With r2SCAN, we obtain for V3GaC (vanadium gallium carbide) (Cmcm) a T_c assuming an effective Coulomb repulsion μ* of 0.10 of 3.1 K and a T_c assuming an effective Coulomb repulsion μ* of 0.16 of 0.97 K.
Calculations on the Lu-Ga compound LuGa2 (Imma) with r2SCAN yield a T_c assuming an effective Coulomb repulsion μ* of 0.10 of 0.93 K and a T_c assuming an effective Coulomb repulsion μ* of 0.16 of 0.18 K.
Calculations on the Y-Hf-Pd-Al compound YHfPd4Al2 (P-6m2) with PBEsol with spin–orbit coupling yield a T_c assuming an effective Coulomb repulsion μ* of 0.10 of 0.35 K and a T_c assuming an effective Coulomb repulsion μ* of 0.16 of 0.00 K.
Calculations on A15 V3Sb (Pm-3n) with r2SCAN yield a T_c assuming an effective Coulomb repulsion μ* of 0.10 of 2.4 K and a T_c assuming an effective Coulomb repulsion μ* of 0.16 of 0.58 K.
With r2SCAN, we obtain for the Zr-Ti-Ni compound ZrTi2Ni9 (R-3m) a T_c assuming an effective Coulomb repulsion μ* of 0.10 of 0.00 K and a T_c assuming an effective Coulomb repulsion μ* of 0.16 of 0.00 K.
With PBEsol with spin–orbit coupling, we obtain for TaW (Fd-3m) a T_c assuming an effective Coulomb repulsion μ* of 0.10 of 0.35 K and a T_c assuming an effective Coulomb repulsion μ* of 0.16 of 0.00 K.
With r2SCAN, we obtain for YPdGa (Pnma) a T_c assuming an effective Coulomb repulsion μ* of 0.10 of 1.6 K and a T_c assuming an effective Coulomb repulsion μ* of 0.16 of 0.54 K.
Calculations on the Sr-Ag-In-Ga compound SrAg2InGa (Imm2) with r2SCAN yield a T_c assuming an effective Coulomb repulsion μ* of 0.10 of 0.38 K and a T_c assuming an effective Coulomb repulsion μ* of 0.16 of 0.00 K.
With r2SCAN, we obtain for the Hf-Sn compound HfSn2 (P6_222) a T_c assuming an effective Coulomb repulsion μ* of 0.10 of 0.26 K and a T_c assuming an effective Coulomb repulsion μ* of 0.16 of 0.00 K.
With r2SCAN, we obtain for Sc2CoAl4Ge2 (scandium cobalt aluminum germanide) (I4/mmm) a T_c assuming an effective Coulomb repulsion μ* of 0.10 of 0.00 K and a T_c assuming an effective Coulomb repulsion μ* of 0.16 of 0.00 K.
With r2SCAN, we obtain for Hf5Si3 (P63/mcm) a T_c assuming an effective Coulomb repulsion μ* of 0.10 of 0.00 K and a T_c assuming an effective Coulomb repulsion μ* of 0.16 of 0.00 K.
With PBEsol with spin–orbit coupling, we obtain for half-Heusler MgCuSn a T_c assuming an effective Coulomb repulsion μ* of 0.10 of 0.00 K and a T_c assuming an effective Coulomb repulsion μ* of 0.16 of 0.00 K.
Calculations on the La-Ni-In compound La2Ni2In (P4/mbm) with r2SCAN yield a T_c assuming an effective Coulomb repulsion μ* of 0.10 of 3.5 K and a T_c assuming an effective Coulomb repulsion μ* of 0.16 of 1.9 K.
With PBEsol with spin–orbit coupling, we obtain for ScRe2 (P63/mmc) a T_c assuming an effective Coulomb repulsion μ* of 0.10 of 2.6 K and a T_c assuming an effective Coulomb repulsion μ* of 0.16 of 0.83 K.
With PBEsol with spin–orbit coupling, we obtain for WN (Pm-3m) a T_c assuming an effective Coulomb repulsion μ* of 0.10 of 3.5 K and a T_c assuming an effective Coulomb repulsion μ* of 0.16 of 1.3 K.
Calculations on CaGa (Cmcm) with r2SCAN yield a T_c assuming an effective Coulomb repulsion μ* of 0.10 of 1.5 K and a T_c assuming an effective Coulomb repulsion μ* of 0.16 of 0.61 K.
Calculations on Os (P6_3/mmc) with PBEsol with spin–orbit coupling yield a T_c assuming an effective Coulomb repulsion μ* of 0.10 of 0.99 K and a T_c assuming an effective Coulomb repulsion μ* of 0.16 of 0.14 K.
Calculations on Zr5CuBi3 (P63/mcm) with r2SCAN yield a T_c assuming an effective Coulomb repulsion μ* of 0.10 of 0.13 K and a T_c assuming an effective Coulomb repulsion μ* of 0.16 of 0.00 K.
Calculations on Hf (P6_3/mmc) with PBEsol with spin–orbit coupling yield a T_c assuming an effective Coulomb repulsion μ* of 0.10 of 6.5 K and a T_c assuming an effective Coulomb repulsion μ* of 0.16 of 4.1 K.
Calculations on CaNiCu (Imma) with r2SCAN yield a T_c assuming an effective Coulomb repulsion μ* of 0.10 of 0.00 K and a T_c assuming an effective Coulomb repulsion μ* of 0.16 of 0.00 K.
Calculations on the Sc-Mg-Ir-In compound Sc2MgIr4In (P4/mmm) with r2SCAN yield a T_c assuming an effective Coulomb repulsion μ* of 0.10 of 0.00 K and a T_c assuming an effective Coulomb repulsion μ* of 0.16 of 0.00 K.
With PBEsol with spin–orbit coupling, we obtain for Hf4AlC2S (P-6m2) a T_c assuming an effective Coulomb repulsion μ* of 0.10 of 0.00 K and a T_c assuming an effective Coulomb repulsion μ* of 0.16 of 0.00 K.
Calculations on InTe (Fm-3m) with r2SCAN yield a T_c assuming an effective Coulomb repulsion μ* of 0.10 of 4.3 K and a T_c assuming an effective Coulomb repulsion μ* of 0.16 of 2.5 K.
Calculations on the Ba-Pt compound BaPt5 (P6/mmm) with r2SCAN yield a T_c assuming an effective Coulomb repulsion μ* of 0.10 of 0.00 K and a T_c assuming an effective Coulomb repulsion μ* of 0.16 of 0.00 K.